Simulation summary

WSi2 (I4/mmm), diffusion of interstitial F, at the energy maximum along the (001) in-plane migration path, 2 Si and 1 W around F | r2SCAN meta-GGA | nearest F–Si separation: 1.65 Å | nearest F–W separation: 2.14 Å | distance from F to the nearest ideal Si lattice site: 1.06 Å | F hop length: 1.17 Å